DFT results

Ge6Si65Sb4 in R3, P on Si's site by a hydrogen-like model (on r²SCAN's band mass) (remark: a hydrogen-like estimate) → dopant donor ionisation energy from the conduction-band edge 0.03 eV, energy separation between the deepest defect level and the nearest band edge 0.03 eV
trigonal Na2PbS2 in P-3, chlorine at the sulfur position (Cl(S)) by a hydrogen-like model (on r²SCAN's band mass) (remark: a hydrogen-like estimate) → dopant donor ionisation energy from the conduction-band edge 0.01 eV, energy separation between the deepest defect level and the nearest band edge 0.01 eV
orthorhombic KYCdTe3 in Cmcm, barium at the potassium position (Ba(K)) by r²SCAN, against HSE06's band edges → dopant donor ionisation energy from the conduction-band edge 0.13 eV, acceptor level above the VBM 2.22 eV, energy separation between the deepest defect level and the nearest band edge 0.13 eV
tetragonal LiCd2GaTe4 in I-4, indium at the cadmium position (In(Cd)) by r²SCAN, against HSE06's band edges → dopant donor ionisation energy from the conduction-band edge 0.31 eV, energy separation between the deepest defect level and the nearest band edge 0.31 eV
rhombohedral NaAgCl2 in R-3m, cadmium at the silver position (Cd(Ag)) by r²SCAN, against HSE06's band edges → dopant donor ionisation energy from the conduction-band edge 1.22 eV, energy separation between the deepest defect level and the nearest band edge 1.22 eV
cubic diantimony trioxide, fluorine at the oxygen position (F(O)) by r²SCAN+rVV10, against HSE06's band edges → dopant donor ionisation energy from the conduction-band edge 1.22 eV, acceptor level above the VBM 2.92 eV, energy separation between the deepest defect level and the nearest band edge 1.22 eV
tetragonal Cs3KAu4 in P4/mmm, calcium at the potassium position (Ca(K)) by a hydrogen-like model (on r²SCAN+rVV10's band mass) (remark: a hydrogen-like estimate) → dopant donor ionisation energy from the conduction-band edge 0.05 eV, energy separation between the deepest defect level and the nearest band edge 0.05 eV
ZnSnN2 in P31m, O on N's site by a hydrogen-like model (on r²SCAN+rVV10's band mass) (remark: a hydrogen-like estimate) → dopant donor ionisation energy from the conduction-band edge 0.01 eV, energy separation between the deepest defect level and the nearest band edge 0.01 eV